Simulation summary

Within GW (G0W0@PBE), rhombohedral ScInN₂ (No. 166) (+1.5% uniaxial strain parallel to [0001]) is found to have a calculated energy band gap of 2.5 eV.